Calculated properties

We ran DFT-PBE on an isolated sheet of NbMoS4 (on the lattice of MoVS4) and found that its density of states within about 0.2 eV of the Fermi level is 0.610 states/eV per atom.

We ran DFT-PBE on Al3CuCo2W2 (Pmmm) (+0.75% biaxial strain in the (100) plane) and found that its density of states within about 0.2 eV of the Fermi level is 0.802 states/eV per atom, its energy relative to the unstrained cell is 0.629 meV/atom and its mean in-plane stress, positive in tension is 0.993 GPa.

When PdMnTe2 (P-3m1) (-1% uniaxial strain along [0001]) is calculated with DFT (LDA), the density of states within about 0.2 eV of the Fermi level is 0.557 states/eV per atom, the spin polarisation near the Fermi level is 7.21 % and the largest spin moment on one atom is 3.606 μB.

We ran DFT (LDA) on B2 GaCo and found that its density of states within about 0.2 eV of the Fermi level is 0.618 states/eV per atom and its mean Fermi velocity is 2.624 10⁵ m/s.

When InSb (Pmmn) is calculated with LAK, the density of states within about 0.2 eV of the Fermi level is 0.370 states/eV per atom and the mean Fermi velocity is 11.60 10⁵ m/s.

When NiSbS3 (C2/m) is calculated with r2SCAN+rVV10, the density of states within about 0.2 eV of the Fermi level is 0.418 states/eV per atom.

When a sheet of Ge2TeS2Se is calculated with DFT-PBE (remark: doubtful), the density of states within about 0.2 eV of the Fermi level is 0.303 states/eV per atom.

We ran DFT-PBE on Ni4AgCuSn2 (R-3m) (+1.6% biaxial strain in the (0001) plane) and found that its density of states within about 0.2 eV of the Fermi level is 0.577 states/eV per atom, its energy relative to the unstrained cell is 5.737 meV/atom and its mean in-plane stress, positive in tension is 4.019 GPa.

We ran DFT-PBEsol on Pb3Ge5 (Pm) (on the lattice of Sn3Ge5) and found that its density of states within about 0.2 eV of the Fermi level is 0.439 states/eV per atom.

When ZrTaC (P3m1) (on the lattice of TaVC) is calculated with optB88-vdW, the density of states within about 0.2 eV of the Fermi level is 0.606 states/eV per atom and the mean Fermi velocity is 4.022 10⁵ m/s.

We ran PW91 on WTi (Pm-3m) and found that its density of states within about 0.2 eV of the Fermi level is 1.689 states/eV per atom and its mean Fermi velocity is 4.421 10⁵ m/s.

When NbAlPbLaO6 (F-43m) (-3% biaxial strain in the (001) plane) is calculated with DFT (r2SCAN), the density of states within about 0.2 eV of the Fermi level is 0.469 states/eV per atom, the energy relative to the unstrained cell is 21.85 meV/atom and the mean in-plane stress, positive in tension is -10.62 GPa.